Calculated properties

The (010) surface of HfZrO4 (Pmmn) (5.4 Å film) was studied in r2SCAN, where its mean nearest-neighbour (NN) spacing equals 2.063 Å, its film thickness (nucleus to nucleus) equals 3.802 Å and its minimum interatomic distance equals 2.022 Å.
Within HSE06+D3(BJ), Al3InSb3As (R3m) (remark: doubtful: it includes the strain energy of another functional's geometry) is found to have a mixing energy relative to Al3InSb4 and Al3InAs4 in the P-43m structure of 22.38 meV/atom.
A sheet of W3S5Se (Cm) (1 layer) was studied in HSE06@PBE, where its calculated electronic band gap equals 2.4 eV.
Within optB86b-vdW, a neutral I interstitial in NaI (Fm-3m) (32-atom cell, Na-rich) (remark: doubtful: it includes the strain energy of another functional's geometry) is found to have an E_f of 4.9 eV.
Pb4Sn4S4Te3Se (I4/mmm) was studied in PET-OMAD-S (machine-learned potential), where its ΔEf equals -0.4 eV per atom.
Within MACE-MPA-0 (machine-learned potential), the (001) surface of GaAl4 (C2/m) (6.1 Å film) is found to have an E_surf of 1.0 J/m^2.
Within PBE, the (110) surface of antifluorite Li2S (Fm-3m) (10.1 Å film) is found to have an E_surf of 0.5 J/m^2.
Within r2SCAN, a Sr3P4(010) slab (Fdd2) (8.6 Å film) is found to have an ionization energy of 3.2 eV.